Simulation summary

* amorphous HfO2 with 6.7 OH per nm², C atom (in C4H10Al; bonded to 2 H, C and Al; one of 2 alike) of the adsorbed product of the step O-H* + AlEt3 → O-AlEt2* + C2H6, coverage 0.84 per nm²: r2SCAN ΔSCF on r2SCAN+rVV10 geometries (remark: its lab check passed, but had no case like this; one small patch, and a learned potential made the glass; the product may have lower forms) C 1s binding energy (referenced to the vacuum level of the adsorbate-free surface, calibrated to one measured line) 287.54 eV
* amorphous SiO2 with a surface OH density of 4.1 nm⁻², C atom (in C4H11O2Si; bonded to 2 H, C and Si) of the adsorbed product of the step O-Si(nPr)(OMe)2* + H2O → O-Si(nPr)(OH)(OMe)* + MeOH (earlier: Si(nPr)(OMe)3 binds at O-H and loses OMe as MeOH), adsorbed at an areal density of 0.69/nm²: r2SCAN ΔSCF on r2SCAN+rVV10 geometries (remark: its lab check passed, but had no case like this; one small patch, and a learned potential made the glass; the surface is metastable, as it has a lower form; the product may have lower forms) C 1s binding energy (referenced to the vacuum level of the adsorbate-free surface, calibrated to one measured line) 289.63 eV